DFT results

crystal  system  functional  remark  activation energy from the adsorbed reactant [eV]
the reaction AlCl3* → AlCl2* + Cl* on Al-terminated θ-CuAl2(001) precovered with 3.8 (Cp) per nm²  1.83 nm² cell  r²SCAN+rVV10//rev-vdW-DF2  the same calculation in rev-vdW-DF2 missed its lab check on clean surfaces' barriers; the surface itself rearranges; the layer rearranges into a higher form than its reference, and a lower one may exist; the search may have missed a lower arrangement of the layer; only an estimate, as no saddle converged  1.50